Calculated properties

According to r²SCAN with HSE06 band edges, a U antisite on the Tm site (U_Tm) in Tm₆UO₁₂ (space group R3̄) (remark: further charges may be stable) has a zero-phonon line for electron capture in charge state +3 of 2.08 eV, a lattice relaxation energy for electron capture by the +3 charge state of 0.68 eV, a mean energy of the phonons coupled to electron capture by a center of charge +3 of 62 meV, a lower limit on the Huang–Rhys factor for electron capture by a center of charge +3 of 11.0, a classical nonradiative multiphonon (NMP) barrier for electron capture in charge state +3 of 0.73 eV and a free-to-bound emission peak (radiative electron capture, initial q = +3) of 1.40 eV.